Computed values

K₂NaGaAs₂ [Ibam], -1% biaxial strain in the (001) plane
functional: PBEsol
remark: without LO-TO splitting
ω_max(Γ): 227 cm^-1

Cs2FeNiF6 [R3m]
functional: PBE+U
largest single-site spin moment (m_max): 3.780 Bohr magnetons

Y₂Ni₂BiSb [R3m], +1.5% biaxial strain in the (0001) plane
functional: PBEsol
strain along the (0001) plane normal: -1.100 %

In₂SbAsSe₃Te₃, nanosheet
functional: r2SCAN
remark: doubtful
E_vac − E_VBM: 5.54 eV

Sc₂Ti₂O₇ [C2/m], +1.5% uniaxial strain along [100]
functional: PBEsol
minimum optical phonon frequency ω_min at the Γ point (imaginary modes negative): 98.40 cm^-1
direction-averaged optical dielectric constant: 4.677
zero-frequency electronic refractive index (directional average): 2.163

Ge₂HfZrO₆ [P4/mmm]
functional: SevenNet-0 (machine-learned potential)
V/N: 13.9 Å³ per atom

PbCdSn2S4 [C2/m], -0.75% biaxial strain in the (100) plane
functional: HSE06@PBE
computed E_g^dir: 1.089 eV

PbSnNb₂O₆ [P4/mmm], +2.4% biaxial strain in the (100) plane, other dimensions held
functional: MACE-MPA-0 (machine-learned potential)
E_strained − E_unstrained: 19.35 meV/atom
average of the two in-plane principal stresses (tension taken as positive): 8.847 GPa